DFT results

formula & case & theory & remark & q(E$_F$ = E$_{VBM}$), Si$_{0.75}$Ge$_{0.25}$ [e] & charge state with the lowest formation energy for E$_F$ at the CBM of Si$_{0.75}$Ge$_{0.25}$ [e] \\
\hline
SiO$_2$ on Si$_{0.75}$Ge$_{0.25}$(001) strained to the silicon lattice & Si dangling bond (backed by two Si and one Ge, a model of the Pb1 centre) with B in place of the Si near the interface, 1.0 angstroms inside the Si$_{0.75}$Ge$_{0.25}$ from interface 1 & TASK & one site in one model; shallow levels aren't counted & 0.00 & -1 \\